First-principles data

| crystal | space group | case | theory | remark | result |
|---|---|---|---|---|---|
| gas-phase dissociative ionization e⁻ + CoCp(CO)(N2) → CoCp(CO)⁺ + N2 + 2 e⁻ | - | - | B2GP-PLYP-D3(BJ)//ωB97X-D3(BJ) | not checked against measurements; a ground state's spin is unsure | thermochemical threshold energy at 0 K 8.84 eV |
| the aqueous oxidation of the Si-H bond of SiHF2-H by peracetic acid | - | 3 further explicit waters, etchant at 1 mol/L, multistep oxidation | ωB97M-V/SMD//B3LYP-D4 | this method missed its lab check | Gibbs energy of the reactant complex relative to the separated reactants (25 °C) 26.5 kJ/mol; Gibbs energy of the first transition state relative to the separated reactants (Si-O forms and H transfer, 25 °C) 28.2 kJ/mol; Gibbs energy of the intermediate relative to the separated reactants (adduct, 25 °C) 27.0 kJ/mol; Gibbs energy of the second transition state relative to the separated reactants (H-O forms, Si-H breaks, O-O breaks and H transfer, 25 °C) 79.0 kJ/mol; Gibbs energy of the product complex relative to the separated reactants (25 °C) -439.9 kJ/mol |
| a single W adatom on one layer of pseudomorphic Nb on W(110) | - | - | r2SCAN+rVV10 | functionals disagree on its spin; the added element's arrangement is assumed | distance to the nearest Nb atom (at its lowest site) 2.50 Å; height above the clean surface's outermost atom (at its lowest site) 1.91 Å; Bader charge (at its lowest site) -0.63 e; magnitude of its Hirshfeld spin moment (at its lowest site) 1.07 μB |
| α-quartz SiO₂ | - | V(O) defect, net spin 1 μB at charge +1 and 0 μB at charge 0, in a metastable form at charge 0 | r2SCAN meta-GGA | one charge is never the lowest (negative U); such values missed their lab check | relaxation energy (charge +1, from the geometry of charge 0) 1.51 eV; Huang Rhys factor (charge +1, from the geometry of charge 0) 31; effective phonon energy (charge +1, along the +1/0 configuration coordinate) 41 meV; relaxation energy (charge 0, from the geometry of charge +1) 1.44 eV; Huang Rhys factor (charge 0, from the geometry of charge +1) 29; effective phonon energy (charge 0, along the +1/0 configuration coordinate) 42 meV |
| a free-standing (100) film of 6 cation layers cut from polar orthorhombic (Pca21) ZrO2 | - | polar axis c, with 1 × (3 O replaced by 2 N) on each face per 26 Å² cell | r2SCAN+rVV10 | not checked against measurements | mean bond length of N bound to 4 cations (at the face with the higher vacuum level) 2.14 Å; mean Bader charge of N bound to 4 cations (at the face with the higher vacuum level) -1.66 e; mean bond length of O bound to 2 cations (at the face with the higher vacuum level) 2.03 Å; mean Bader charge of O bound to 2 cations (at the face with the higher vacuum level) -1.31 e; mean bond length of O bound to 4 cations (at the face with the higher vacuum level) 2.24 Å; mean Bader charge of O bound to 4 cations (at the face with the higher vacuum level) -1.38 e |
| wurtzite-type ZnO with magnesium on 50% of the cation sites, segregated to every second (0001) plane | - | stress-free, Zn24Mg24O48 cell, uniform polarization reversal through the layered hexagonal structure | DFT (PBEsol) | - | spontaneous polarization (half the charge switched along c) 79.3 μC/cm² |
| Zn-on-Al substitutional defect near the amorphous Al₂O₃/amorphous InGaZn₄O₇ heterointerface | - | 0.9 Å into the amorphous Al2O3 from interface 1, at a site bonded to 4 O | TASK | one site in one model; shallow levels aren't counted | stable charge across the gap of amorphous InGaZn4O7 -1 e |
| two-atom system of uncharged Be and I in free space | - | lowest electronic state found, relative to the separate atoms | scalar-relativistic r2SCAN | not checked against measurements | interaction energy (0.45 Å apart) 651.0 eV; interaction energy (0.5 Å apart) 494.7 eV; interaction energy (0.6 Å apart) 292.9 eV; interaction energy (0.7 Å apart) 178.7 eV; interaction energy (0.8 Å apart) 113.5 eV; interaction energy (0.9 Å apart) 74.94 eV |
| solid C8H24O12Si8 (SMILES C[Si]12O[Si]3(C)O[Si]4(C)O[Si](C)(O1)O[Si]1(C)O[Si](C)(O2)O[Si](C)(O3)O[Si](C)(O4)O1) | - | molecular crystal, space group R-3, 1 formula unit per primitive cell | rev-vdW-DF2 | this method missed its lab check on differences between like compounds; this functional's sublimation energies depend on the pseudopotentials | static sublimation energy (no vibrations) 150.7 kJ/mol; sublimation enthalpy at 298 K 148.0 kJ/mol; energy to separate the crystal into unrelaxed molecules 152.4 kJ/mol; energy change of a free molecule on relaxing from its shape in the crystal -1.7 kJ/mol |
| sapphire (Al₂O₃) | - | Br(O) defect, net spin 1 μB at charge 0 and 0 μB at charge -1 | r2SCAN meta-GGA | one charge is never the lowest (negative U) | mass-weighted displacement ΔQ between the charge states (0/-1) 1.73 amu^½ Å; largest displacement of an atom between the charge states (0/-1) 0.18 Å |
| zinc-blende SiGe | F-43m | Cu on Si's site, an ordered alloy, charge -2, spin 1/2, about Cs symmetry, nucleus: Si with 4 Ge at 2.41 Å, 2.41 Å from the atom with the most spin, mean of 2 alike | HSE06 hybrid DFT | - | net spin on the atom (in its Voronoi cell) 0.033 electrons; net s spin on the atom (in its PAW sphere) 0.002 electrons; net p spin on the atom (in its PAW sphere) 0.008 electrons; net d spin on the atom (in its PAW sphere) 0.002 electrons |
| β-Si3N4(0001) with 6.0 NH2 and 6.0 NH per nm² | - | band of the Si-N stretch of NH2 bonded to Si (mixed with the motion of the slab's own bonds; one mode per cell) at the reacting site after the step N-H* + HfCp(NMe2)3 → N-Hf(C5H5)(NMe2)2* + HNMe2, 1.5 nm² cell | r2SCAN+rVV10 | the product may have lower forms | mean length of the stretching bonds 1.721 Å; Cartesian force constant between the bond's two atoms (along the bond) 20.6 eV/Å²; share of the named motion in the band 48 % |
| MgO | - | vanadium atom occupying a Mg lattice site | DD-RSH-CAM | this method missed its lab check on levels | zero phonon line (hole capture at charge 0) 4.93 eV; relaxation energy (hole capture at charge 0) 1.38 eV; mean phonon energy (hole capture at charge 0) 78 meV; lower bound on the Huang Rhys factor (hole capture at charge 0) 17.6; classical barrier to nonradiative capture (hole capture at charge 0) 2.29 eV; emission peak if radiative (hole capture at charge 0) 3.55 eV |
| H-covered 4H-SiC(000-1) with bilayer steps | - | reaction NH3(g) + H* → NH2* + H2(g) (exchange with a surface group; the two bonds swap partners) at a surface Si atom at a step's edge, 2.62 nm² cell | transition-state theory on ωB97M-V//r2SCAN+rVV10 | not checked against measurements | log10 of the rate of crossing the barrier in s⁻¹ (from the gas at 1 Torr, per free site, 1100 °C) -5.3; log10 of the rate of crossing the barrier in s⁻¹ (from the gas at 1 Torr, per free site, 1350 °C) -3.7; log10 of the rate of crossing the barrier in s⁻¹ (from the gas at 1 Torr, per free site, 1600 °C) -2.6 |
| bilayer of α-In2Se3 (fourfold side down) in AbBcA AcCbA stacking | - | sites lettered from the bottom, anions in capitals | DFT-LDA | not checked against measurements; rough, as the gap is nearly or fully closed; a layer's own planes slip at some shifts, so it may keep its form only by symmetry | energy relative to AbBcA BaAcB stacking 93.00 meV per unit cell; interlayer spacing between the facing atomic planes 3.729 Å; electrostatic potential step (vacuum above minus below) -1978.7 mV |
| rutile SnO₂ | P4₂/mnm | Ta(Sn) defect, charge +1, no free-carrier scattering, averaged over directions | HSE06 (partly with r2SCAN force constants) + T-matrix and Boltzmann transport | the same calculation in r2SCAN missed its lab check on dopants that give free carriers; the defect's scattering is probably a little low | threshold defect concentration (lowering the lattice thermal conductivity at 300 K by 10%) 3.5e+19 cm⁻³; threshold defect concentration (lowering the lattice thermal conductivity at 300 K by 50%) 6.5e+20 cm⁻³ |
| substitutional F on the O site in amorphous In-Ga-O (In:Ga = 1:1) | - | at an O site originally bonded to Ga at 1.98 Å, Ga at 2.04 Å, In at 2.16 Å, In at 2.54 Å | HISS | a learned potential made the glass; not checked against measurements; one site in one model | transition level below conduction band (+1/-1) -0.53 eV |
| the reaction Ir(CH2CHCH2)(CO)2* → Ir(CH2CHCH2)(CO)* + CO* on Ir(111) | - | - | RPBE//rev-vdW-DF2 | this method puts whole depositions too far uphill | reaction energy (each species adsorbed separately) -0.46 eV |
| dissociative electron capture by gaseous N₂H₂ to form atomic hydrogen and N₂H⁻ (a loose cluster of fragments) | - | parent molecule: diazene | r2SCAN-D4//ωB97X-D3(BJ) | not checked against measurements | thermochemical threshold energy at 0 K 1.67 eV |
| transition state of the gas-phase reaction Si(CH3)3(N(CH3)2) + SiF(OSiH3)3 → SiF(CH3)3 + Si(OSiH3)3(N(CH3)2) | - | singlet path; second reactant: a molecular model of a fluoride; surface modeled: silica | ωB97X-D3(BJ) | - | Si-N distance (breaking bond) 2.06 Å; Si-N Mayer bond order (breaking bond) 0.58; Si-F distance (breaking bond) 2.21 Å; Si-F Mayer bond order (breaking bond) 0.24; Si-F distance (forming bond) 1.82 Å; Si-F Mayer bond order (forming bond) 0.61 |
| a-InGaZnO₄ functionalized with OH at 6.9 groups/nm² | - | S atom (bonded to H and C, and to Ga of the surface; donating an H bond to O) of intact adsorbed EtSH, coverage 0.86 per nm² | r2SCAN on r2SCAN+rVV10 geometries | one small patch, and a learned potential made the glass; the surface is metastable, as it has a lower form | Bader charge of S (ground state) -0.10 e; Bader charge of S (with the core hole, counting its charge) -0.11 e; adsorbate's gain of Bader electrons with the core hole (which overstates the charge transfer) 0.23 |
| gas-phase ion-pair formation e⁻ + tBuBr → CH3CBrCH3⁺ + CH3⁻ + e⁻ | - | parent molecule: tert-butyl bromide | ωB97M-V//ωB97X-D3(BJ) | not checked against measurements | thermochemical threshold energy at 0 K 10.78 eV |
| symmetric Σ83(119)[11̄0] tilt boundary in fcc-Al | - | - | r2SCAN meta-GGA | not checked against measurements | work of separation to the crystal's plain, relaxed faces 1.63 J/m²; work of cleaving the perfect crystal on the boundary's planes 2.23 J/m² |
| IrAl | Pm3̄m | free-standing [100] nanowire (d = 1.47 nm), 38 atoms per repeat, as Al19Ir19, 300 K, current along the wire | PBEsol on rescaled r2SCAN geometries | not checked against measurements | ballistic conductance (Fermi level shifted by -0.2 eV) 14.9 G₀; ballistic conductance (Fermi level shifted by -0.1 eV) 14.1 G₀; ballistic conductance (Fermi level shifted by +0.1 eV) 15.1 G₀; ballistic conductance (Fermi level shifted by +0.2 eV) 15.0 G₀ |
| amorphous gallium-zinc oxide (1:1 Ga:Zn) | - | O atom (neighbours Ga at 1.81 Å (which has 4 O), Zn at 1.99 Å (4 O), Zn at 2.01 Å (3 O); 2.86 Å from the defect) at an O vacancy holding one H (charge 0; as H on metal; the missing O was bonded to 1 Ga and 3 Zn; nearest metals Ga at 1.9 Å, Zn at 2.4 Å, Zn at 2.6 Å, Ga at 2.8 Å and Zn at 2.9 Å) | r2SCAN meta-GGA | a learned potential made the glass; this form is never the stable one in HSE06 | net s spin on the atom (in its PAW sphere) 0.005 electrons; net p spin on the atom (in its PAW sphere) 0.067 electrons |
| gas-phase reaction Ti(NHtBu)(NMe2)3 → Ti(NMe2)3 + NHtBu | - | - | PBE0-D3(BJ) | - | Ti-N distance to the leaving ligand in the reactant 1.903 Å; total Wiberg-Mayer bond order to the leaving ligand 1.00; relaxed force constant of the bond that breaks 294 N/m; Bader charge on the leaving ligand in the reactant -0.53 e; electronic dissociation energy to unrelaxed fragments 385 kJ/mol |
| interstitial molecular O₂ in amorphous indium zinc oxide (In:Zn = 1:3) | - | at a site beside a void where it rests at charge 0 as a triplet O2 molecule, with O bonded to Zn at 2.36 Å, and O bonded to Zn at 2.31 Å | HISS | a learned potential made the glass; not checked against measurements, and a related check on crystals missed; one site in one model; includes a lasting rearrangement of the glass | effective correlation energy U 0.55 eV |
| the aqueous oxidation of the Si-H bond of SiH(SiH3)2-H (a cluster model of silicon) by H2O2 with HF | - | 3 further explicit waters, etchant at 1 mol/L, its parts already together, one-step oxidation | ωB97M-V/SMD//B3LYP-D4 | this method missed its lab check | electronic energy of the reactant complex relative to the separated reactants -17.9 kJ/mol; electronic energy of the product complex relative to the separated reactants -442.3 kJ/mol |
| the reaction cyclo[C(CH2CH3)(SiCl2)CHCHCHCH]* → (EtCp)* + SiCl2* on Ni/Si-terminated NiSi(111) | - | - | harmonic transition-state theory on RPBE//rev-vdW-DF2 | a lower path, on which other bonds change too, may exist; a much lower path may exist | log10 of the forward rate constant in s⁻¹ (200 °C) -3.4; log10 of the forward rate constant in s⁻¹ (300 °C) -0.4; log10 of the forward rate constant in s⁻¹ (400 °C) 1.7; log10 of the backward rate constant in s⁻¹ (300 °C, per site at unit coverages) -5.8 |
| polar orthorhombic (Pca21) Hf0.5Zr0.5O2 with Dy on 18.8% of the cation sites and compensating vacancies on 4.69% of the O sites | - | stress-free, one quasi-random Hf13Zr13Dy6O61 cell, uniform polarization reversal through the tetragonal structure | r2SCAN+rVV10 | not checked against measurements; the polar phase is strongly distorted; a more distorted form of the stress-free polar phase is lower; the tetragonal structure is distorted; the reversed state isn't stable | barrier to reach the tetragonal phase 5.7 meV per formula unit |
| intermediate in the aqueous oxidation of the Si-Si bond of SiH2(OH)-SiH2F (a cluster model of silicon) by H2O2 | - | 3 further explicit waters, etchant at 1 mol/L, multistep oxidation; at this point: with the bond whole | B3LYP-D4/C-PCM | - | Si-Si distance (bond to the leaving group) 2.353 Å |
| gas-phase reaction SiBr2I2 → SiBr2 + I2 | - | - | PBE0-D3(BJ) | - | magnitude of the transition state's imaginary frequency 476 cm-1; shortest Si-I distance in the transition state (breaking bond) 2.405 Å; longest Si-I distance in the transition state (breaking bond) 3.426 Å; I-I distance in the transition state (forming bond) 3.47 Å |